Calculated properties

* Ru replacing W at the (112)[1-10] STGB in C11b WSi₂, 1 solute atom per 0.82 nm²: DFT (r2SCAN) (remark: not checked against measurements) free-surface segregation energy from a substitutional site in bulk WSi2 (negative if bound) (solute at its most stable site on either fracture surface) -1.45 eV
* In at a Σ = 13 (431)[-111] symmetric tilt GB in face-centred cubic Cu, segregation site: most open Cu, boundary area per solute atom = 0.98 nm²: DFT (r2SCAN) (remark: this method missed its lab check) segregation energy from a substitutional site in bulk Cu (negative if bound) -0.92 eV
* surface-hydroxylated anatase TiO₂(001) (4.7 OH_t/nm²), surface Ti atom (bonded to 5 O, and to O of the adsorbate; 1.6 Å below the adsorbate-free surface's top heavy atom; one of 3 alike) beside intact adsorbed Hf(OMe)4, areal coverage of 0.78 per square nanometer: r2SCAN ΔSCF on r2SCAN+rVV10 geometries (remark: its lab check passed, but had no case like this; the real surface's full reconstruction is left out; less sure for a transition metal in a compound) core-level Ti 2p3/2 binding-energy shift (relative to the substrate's own line) -0.10 eV, initial-state part of the Ti 2p3/2 shift (relative to the substrate's own line) -0.15 eV, final-state (screening) part of the Ti 2p3/2 shift (relative to the substrate's own line) 0.05 eV
* Nb3Al [Pm-3n], free-standing 1.09 nm thick (111) film, 15 atomic layers, both faces Al-terminated: PBEsol on rescaled r2SCAN geometries (remark: this method missed its lab check on elements' work functions) work function 4.01 eV
* Ru(CH₂CHCHCH₂)(CO)₃* → Ru(CH₂CHCHCH)(CO)₃* + H* on Ru(0001) precovered with 10.1 H/nm², surface cell area 1.59 nm²: r2SCAN+rVV10//rev-vdW-DF2 (remark: the same calculation in rev-vdW-DF2 missed its lab check on clean surfaces' barriers; a ligand is bound by another atom than usual; the search may have missed a lower arrangement of the layer) activation barrier from the adsorbed reactant 0.62 eV
* W(NtBu)2(NMe2)2 adsorbed on α-cristobalite SiO2(101) with 4.9 F per nm², undissociated, 0.61 molecules/nm²: r2SCAN+rVV10 net Bader charge on the adsorbate 0.05 e, vacuum level shift on adsorption -0.08 eV
* amorphous In-Ga-O with In:Ga = 3:1, O atom (bonded to 4 In at 2.08 to 2.52 Å), defect-free, melt-quenched sample 7: HSE06 on r2SCAN geometries (remark: such values missed their lab check; a learned potential made the glass) quadrupole coupling C_Q of ¹⁷O 3.55 MHz
* the first intermediate in the aqueous cleavage of the Ge-N bond of GeF3-NH2 (a cluster model of the oxidised surface of a nitride of Ge) by OH⁻, 3 further explicit waters, etchant at 1 mol/L, associative path; at this point: adduct: ωB97M-V/SMD//B3LYP-D4 Ge-N Wiberg bond order (bond to the leaving group) 0.81, intrinsic atomic orbital charge on the central Ge 1.80 e, intrinsic atomic orbital charge on the leaving N -0.95 e, Ge-O Wiberg bond order (new bond) 0.72
* a single Mg adatom on Al(110): transition-state theory on r2SCAN+rVV10 (remark: this method missed its lab check on barriers; the prefactor is assumed, and may be tenfold off) rate per path of exchange with a surface atom (25 °C) 5.8e+06 s⁻¹, rate per path of exchange with a surface atom (100 °C) 8.5e+07 s⁻¹, rate per path of exchange with a surface atom (250 °C) 1.8e+09 s⁻¹, rate per path of exchange with a surface atom (400 °C) 1e+10 s⁻¹
* zircon (ZrSiO₄), Y at the Zr position complexed with an interstitial H atom (Y_{Zr}–Hᵢ), charge -1, spin 1/2, about C1 symmetry, nucleus: O with 1 Si at 1.61 Å and 2 Zr at 2.20 to 2.22 Å, 2.22 Å from the atom with the most spin: DD-PBE0 on HSE06 geometries (remark: this charge is never the stable one) isotropic ¹⁷O hyperfine coupling a 5.80 MHz, axial ¹⁷O hyperfine coupling b (A∥ = a + 2b) -1.75 MHz, quadrupole coupling eQVzz/h of ¹⁷O -2.71 MHz, net spin on the atom (in its Voronoi cell) 0.036 electrons
* ZnO, N at the O position complexed with S at the O position (N_{O}–S_{O}), charge +2, spin 1/2, about C1 symmetry, nucleus: N with 1 S at 1.67 Å and 3 Zn at 2.05 to 2.09 Å, part of the defect and with the most spin: PBEsol on HSE06 geometries isotropic ¹⁴N hyperfine coupling a 10.7 MHz, axial ¹⁴N hyperfine coupling b (A∥ = a + 2b) 17.3 MHz, quadrupole coupling eQVzz/h of ¹⁴N -4.16 MHz, net spin on the atom (in its Voronoi cell) 0.334 electrons
* gaseous OsOF4, name: tetrafluorooxoosmium: G0W0@ωB97X-D3(BJ)//ωB97X-D3(BJ) (remark: not checked against measurements) binding energy of occupied level 1 (counted from the highest, with levels of like energy grouped) 11.2 eV, binding energy of occupied level 2 (counted from the highest, with levels of like energy grouped) 14.8 eV, binding energy of occupied level 3 (counted from the highest, with levels of like energy grouped) 15.2 eV, binding energy of occupied level 4 (counted from the highest, with levels of like energy grouped) 15.7 eV, binding energy of occupied level 5 (counted from the highest, with levels of like energy grouped) 16.1 eV, binding energy of occupied level 6 (counted from the highest, with levels of like energy grouped) 17.6 eV
* amorphous Ga-Zn-O with Ga:Zn = 1:1, Zn atom (bonded to 5 O at 2.02 to 2.22 Å), defect-free, melt-quenched sample 5: HSE06 on r2SCAN geometries (remark: such values missed their lab check; a learned potential made the glass) quadrupole coupling C_Q of ⁶⁷Zn 11.5 MHz
* [Zr(OH)₄(H₂O)₂](aq) + C₄H₇NO₄ ⇌ [Zr(C₄H₅NO₄)(OH)₂(H₂O)₂](aq) + 2 H₂O, ligand, in any protonation state: L-aspartate: LC-ωPBE-D3(BJ)/SMD//B3LYP-D4 with no outer waters (remark: not checked against measurements, and ωB97M-V/SMD's mean absolute error on binding constants is 9.3 log units) log10 of the equilibrium constant at 25 °C 9.1
* alpha-quartz GeO₂, Al at the Ge position complexed with N at the O position (Al_{Ge}–N_{O}), charge +1, spin 1/2, about C1 symmetry, nucleus: N with 1 O at 1.33 Å, 1 Ge at 1.92 Å and 1 Al at 1.94 Å, part of the defect and with the most spin: hybrid DFT (HSE06) isotropic ¹⁴N hyperfine coupling a 39.4 MHz, axial ¹⁴N hyperfine coupling b (A∥ = a + 2b) 35.1 MHz, quadrupole coupling eQVzz/h of ¹⁴N 4.67 MHz, field-gradient asymmetry η 0.81, net spin on the atom (in its Voronoi cell) 0.665 electrons, net s spin on the atom (in its PAW sphere) 0.022 electrons
* amorphous InGaZnO_x (In/Ga/Zn molar ratio 3/1/1), O atom (bonded to 1 In and 2 Ga; 3.94 Å from the defect) at interstitial H (charge +1; as a hydroxyl; nearest metals Zn at 2.2 Å, In at 2.4 Å, In at 2.6 Å, Ga at 2.6 Å and In at 2.9 Å): LAK on r2SCAN geometries (remark: such values missed their lab check; a learned potential made the glass) quadrupole coupling C_Q of ¹⁷O 5.42 MHz